DFT results

At the HSE06 hybrid DFT level, the B_Si–P_Si center in hafnon (HfSiO₄) (most stable geometry for each charge state) (remark: the pair may not be bound; not checked against measurements) shows a (0/-2) charge transition level above the VBM at -1.5% hydrostatic volume change of 6.078 eV, a (0/-2) charge transition level above the VBM at +1.5% hydrostatic volume change of 5.910 eV, an ε(0/-2) − E_VBM at -2% biaxial (001) strain of 6.026 eV, an ε(0/-2) − E_VBM at +2% biaxial (001) strain of 5.951 eV, a (0/-2) charge transition level above the VBM at -1% strain under uniaxial stress along [100], most favorable defect orientation of 6.001 eV and a (0/-2) charge transition level above the VBM at +1% strain under uniaxial stress along [100], most favorable defect orientation of 5.990 eV.